First-principles data

N on O's site with added H near the interface of amorphous HfO2 on amorphous In3GaZn2O8, 6.4 Å into the amorphous In3GaZn2O8 from interface 1 by hybrid DFT (HSE06) (remark: one site in one model; the passivant doesn't stay bonded at the defect) → total spin magnetization in charge state +4 2 Bohr magnetons, Hirshfeld spin on the main spin-bearing atom, N, q = +4 1.07 Bohr magnetons